{"formula": "C2Br3N", "sg": "Cmc21", "case": "at 3 GPa", "xc": "HISS", "calculated bandgap energy [eV]": 4.4}
{"formula": "Hf6AlGaN", "sg": "F-43m", "xc": "r2SCAN", "ΔH_f [eV/atom]": -0.6}
{"formula": "HfTaSnSe6", "sg": "Cm, no. 8", "xc": "r²SCAN+D3(BJ)", "shortest center-to-vertex distance in the Ta coordination polyhedron [Å]": 2.574, "maximum first-shell Ta–neighbour separation r_max [Å]": 2.613}
{"formula": "NbGe", "sg": "Immm", "case": "-0.75% uniaxial strain along [100]", "xc": "r2SCAN", "cell length a [Å]": 3.402, "length of lattice vector b [Å]": 5.203, "cell parameter along the c axis [Å]": 7.935, "calculated density [g cm⁻³]": 7.827, "nearest-neighbor distance averaged over all atoms [Å]": 2.579, "shortest center-to-vertex distance in the Ge coordination polyhedron [Å]": 2.479}
{"formula": "Rh3Co4Ni", "sg": "Pm, no. 6", "xc": "BEEF-vdW", "remark": "doubtful: it includes the strain energy of another functional's geometry", "ΔH_f [eV/atom]": 0.1}
{"formula": "Pb2SnHgSe4", "sg": "P2/m, no. 10", "xc": "HSE06", "N(E) within ~0.2 eV of E_F [states/eV per atom]": 0.047}
{"formula": "tantalum diphosphide (TaP2)", "sg": "P6/mmm, no. 191", "xc": "PBEsol", "N(E) within ~0.2 eV of E_F [states/eV per atom]": 0.622, "Fermi velocity averaged over the Fermi surface [10⁵ m/s]": 7.085}
{"formula": "Au3AsTe3", "sg": "R3m, no. 160", "case": "keeping the Tl3AsTe3 lattice", "xc": "PBEsol", "nearest-neighbor distance averaged over all atoms [Å]": 2.694, "average nearest-neighbor distance at the 14-coordinate Au site [Å]": 3.865}
{"formula": "RuGa2", "sg": "Fddd", "case": "-0.5% biaxial strain in the (001) plane", "xc": "SevenNet-l3i5 (machine-learned potential)", "average volume per atom [Å^3/atom]": 14}
{"formula": "CsCl-type strontium sulfide", "xc": "PBEsol", "calculated minimum direct band gap [eV]": 1.760, "experiment": "SrS (NaCl type, Fm-3m): smallest direct gap = 4.83 eV (single crystal, 2 K, direct gap at X point)"}
{"formula": "C7H8N4Te", "sg": "P2_1, no. 4", "case": "-3% (010) biaxial strain, out-of-plane dimension fixed", "xc": "MACE-MPA-0+D3(BJ) (machine-learned potential)", "energy difference ΔE with respect to the unstrained lattice [meV/atom]": 2.872, "mean biaxial stress (tension positive) [GPa]": -1.036}
{"formula": "MoSn2SSe5", "sg": "P3m1", "xc": "r²SCAN+rVV10", "calculated bandgap energy [eV]": 0.0}
{"formula": "YIn2AlSb4", "sg": "I4/mmm", "xc": "PET-MAD-S 1.6 (machine-learned potential)", "average volume per atom [Å^3/atom]": 28}
{"formula": "HfGa2-type TiAl2", "case": "+0.75% (001) biaxial strain", "xc": "PBEsol", "N(E) within ~0.4 eV of E_F [states/eV per atom]": 0.460, "energy difference ΔE with respect to the unstrained lattice [meV/atom]": 1.159, "mean biaxial stress (tension positive) [GPa]": 1.761}
{"formula": "Hf2TlC MAX phase", "case": "uniaxially strained by +1.5% along [0001]", "xc": "PET-OMAD-S (machine-learned potential)", "energy difference ΔE with respect to the unstrained lattice [meV/atom]": 2.431, "σ (uniaxial, tension positive) [GPa]": 2.889}
{"formula": "V2Sn", "sg": "I4/mmm", "xc": "vdW-DF-C09", "calculated bandgap energy [eV]": 0.0}
{"formula": "NiCo2HfO6", "sg": "R3, no. 146", "xc": "PBEsol+U", "remark": "doubtful: the run may have ended in a false, metastable or unconverged electronic or spin state", "total magnetic moment per atom [μB/atom]": 0.2}
{"formula": "Mn2HgC", "sg": "R-3m, no. 166", "xc": "mBEEF", "N(E) within ~0.2 eV of E_F [states/eV per atom]": 0.393, "Fermi velocity averaged over the Fermi surface [10⁵ m/s]": 4.527, "spin polarization ratio near the Fermi energy [%]": -23.93, "maximum site-projected spin moment [μ_B]": 2.946}
{"formula": "Cu6Sn", "sg": "R-3m", "xc": "LDA", "N(E) within ~0.2 eV of E_F [states/eV per atom]": 0.285}
{"formula": "CuCd2GaTe4", "sg": "I-42m, no. 121", "xc": "HSE03", "average volume per atom [Å^3/atom]": 32}
{"formula": "HP1-silicon disulfide", "xc": "HSE06+D3", "calculated bandgap energy [eV]": 4.3}
{"formula": "NiAgSn8", "sg": "C222, no. 21", "xc": "PBEsol", "N(E) within ~0.2 eV of E_F [states/eV per atom]": 0.409}
{"formula": "Mn2RhSe4", "sg": "C2/m", "case": "spins parallel", "xc": "r2SCAN", "N(E) within ~0.4 eV of E_F [states/eV per atom]": 0.429, "spin polarization ratio near the Fermi energy [%]": 47.02, "maximum site-projected spin moment [μ_B]": 4.153}
{"formula": "Y3TiCo8", "sg": "R3m, no. 160", "xc": "r2SCAN", "remark": "doubtful", "N(E) within ~0.4 eV of E_F [states/eV per atom]": 0.837, "spin polarization ratio near the Fermi energy [%]": -47.29, "maximum site-projected spin moment [μ_B]": 1.626}
{"formula": "CH4N2Se", "sg": "P2_12_12, no. 18", "case": "external pressure of 1 GPa", "xc": "rVV10", "average volume per atom [Å^3/atom]": 11}
{"formula": "silver dicyanamide (AgC2N3)", "sg": "Cmcm, no. 63", "xc": "HSE06", "remark": "doubtful", "hole conductivity effective mass (directional harmonic mean) [m_0]": 1.120}
{"formula": "CdFeC2O6", "sg": "R-3", "case": "no spin", "xc": "HSE06", "calculated bandgap energy [eV]": 3.8}
{"formula": "Fe2Co3Ge", "sg": "P-3m1, no. 164", "xc": "r2SCAN", "calculated bandgap energy [eV]": 0.0}
{"formula": "W4Nb5", "sg": "P-3m1, no. 164", "xc": "N12-SX", "calculated bandgap energy [eV]": 0.0}
{"formula": "C49 zirconium disilicide", "case": "+2% (010) biaxial strain", "xc": "r2SCAN", "maximum first-shell Si–neighbour separation r_max [Å]": 2.978, "strain perpendicular to the (010) plane [%]": -1.487}
{"formula": "LiGa3As2Se2", "sg": "P-4m2, no. 115", "xc": "PBEsol", "remark": "doubtful", "average high-frequency dielectric constant": 9.288, "direction-averaged n(0)": 3.048}
{"formula": "Cu4Al2InBS8", "sg": "C2, no. 5", "case": "+0.5% (001) biaxial strain", "xc": "TM", "hole conductivity effective mass (directional harmonic mean) [m_0]": 0.894}